[PW6B95-D3(BJ)//ωB97X-D3(BJ)] gas-phase reaction Ti(NH2)2Cl2 + NH3 → Ti(NH2)3Cl + HCl (remark: the same calculation in ωB97M-V missed its lab check on activation energies; the saddle lies below the separated products): enthalpic barrier at 298 K from infinitely separated reactants along the singlet reaction path = 57.3 kJ mol⁻¹
[CCSD(T)//ωB97X-D3(BJ)] gas-phase reaction HfCl4 + HBr → HfBrCl3 + HCl (remark: the same calculation in ωB97M-V missed its lab check on activation energies; its basis overbinds saddles with such heavy atoms, so the barrier is probably too low): enthalpic barrier at 298 K from infinitely separated reactants along the singlet reaction path = 23.7 kJ mol⁻¹
[ωB97M-V//ωB97X-D3(BJ)] gas-phase protolysis MoCp2Cl2 + CH3OH → Mo(CH3O)Cp2Cl + HCl (remark: this method missed its lab check on activation energies): enthalpic barrier at 298 K from infinitely separated reactants along the singlet reaction path = 91.3 kJ mol⁻¹
[r²SCAN-D4//ωB97X-D3(BJ)] insertion GeCl4(g) + GeH2(g) → GeH2ClGeCl3(g) (remark: the same calculation in ωB97M-V missed its lab check on activation energies): enthalpic barrier at 298 K from infinitely separated reactants along the singlet reaction path = -23.2 kJ mol⁻¹
[PBE0-D3(BJ)//ωB97X-D3(BJ)] exchange reaction NbHCl4(g) + SiH4(g) → NbH2Cl3(g) + SiH3Cl(g) (remark: not checked against measurements): enthalpic barrier at 298 K from infinitely separated reactants along the singlet reaction path = 74.8 kJ mol⁻¹
[ωB97M-V//ωB97X-D3(BJ) (ωB97X-V for some structures)] gas-phase oxidative addition Ru(cymene) + CH3OH → RuH(cymene)(CH3O), cymene: p-cymene (remark: this method missed its lab check on activation energies): ΔH‡ (298 K, triplet path, vs. separated reactants) = 30.6 kJ mol⁻¹
[ωB97M-V//ωB97X-D3(BJ)] the gas-phase ligand exchange Ni(tmeda)Cl2 + SiH2I2 → Ni(tmeda)ClI + SiH2ClI, tmeda: tetramethylethylenediamine (remark: not checked against measurements): ΔH‡ (298 K, triplet path, vs. separated reactants) = 32.1 kJ mol⁻¹
[PW6B95-D3(BJ)//ωB97X-D3(BJ)] HfCl4 + GeH3 → HfCl3 + GeH3Cl (abstraction, gas phase) (remark: the same calculation in ωB97M-V missed its lab check on activation energies; the saddle lies below the separated products; a lower saddle may exist; strong spin-orbit coupling is left out): ΔH‡(298 K) relative to separated reactants on the doublet surface = 64.0 kJ mol⁻¹
[r²SCAN-D4//ωB97X-D3(BJ)] gas-phase reaction SiH3N(CH3)2 + CH3C(O)OH → SiH3OC(CH3)(O) + HN(CH3)2 (remark: the same calculation in ωB97M-V missed its lab check on activation energies; the saddle lies below the separated products): enthalpic barrier at 298 K from infinitely separated reactants along the singlet reaction path = -37.7 kJ mol⁻¹
[PW6B95-D3(BJ)//ωB97X-D3(BJ)] the gas-phase protolysis Ta(CH3)3Cl2 + HBr → Ta(CH3)2BrCl2 + CH4 (remark: the same calculation in ωB97M-V missed its lab check on activation energies): enthalpic barrier at 298 K from infinitely separated reactants along the singlet reaction path = 23.4 kJ mol⁻¹
[CCSD(T)//ωB97X-D3(BJ)] gas-phase reaction GeH2(OH)2 + H2O → GeH(OH)3 + H2 (remark: the same calculation in ωB97M-V missed its lab check on activation energies; its basis overbinds saddles with such heavy atoms, so the barrier is probably too low): enthalpic barrier at 298 K from infinitely separated reactants along the singlet reaction path = 156.7 kJ mol⁻¹
[PW6B95-D3(BJ)//ωB97X-D3(BJ)] gas-phase Rh(Me-amd)(CO)2 + NH2 -> Rh(CH3NC(CH3)NCH2)(CO)2 + NH3, Me-amd: N,N'-dimethylacetamidinate (remark: the same calculation in ωB97M-V missed its lab check on activation energies): ΔH‡(298 K) relative to separated reactants on the doublet surface = -22.5 kJ mol⁻¹
[r²SCAN-D4//ωB97X-D3(BJ)] gas-phase protolysis MoH2Cp2 + HN(CH3)2 → MoH(N(CH3)2)Cp2 + H2 (remark: the same calculation in ωB97M-V missed its lab check on activation energies): enthalpic barrier at 298 K from infinitely separated reactants along the singlet reaction path = 257.6 kJ mol⁻¹
[ωB97M-V//ωB97X-D3(BJ)] gas-phase reaction MoH2Cp2 + HOSiH2OSiH2OH → MoH(OSiH2OSiH2OH)Cp2 + H2, path: direct proton transfer from the second OH; second reactant: a molecular model of a pair of neighbouring silanols; surface modeled: silica (remark: not checked against measurements): enthalpic barrier at 298 K from infinitely separated reactants along the singlet reaction path = 153.5 kJ mol⁻¹
[ωB97M-V//ωB97X-D3(BJ)] the gas-phase protolysis Nb(CH3O)5 + HCl → Nb(CH3O)4Cl + CH3OH (remark: this method missed its lab check on activation energies): enthalpic barrier at 298 K from infinitely separated reactants along the singlet reaction path = -27.0 kJ mol⁻¹
[CCSD(T)//ωB97X-D3(BJ)] gas-phase reaction GeH(NH2)3 + NH3 → Ge(NH2)4 + H2 (remark: the same calculation in ωB97M-V missed its lab check on activation energies; its basis overbinds saddles with such heavy atoms, so the barrier is probably too low): enthalpic barrier at 298 K from infinitely separated reactants along the singlet reaction path = 160.6 kJ mol⁻¹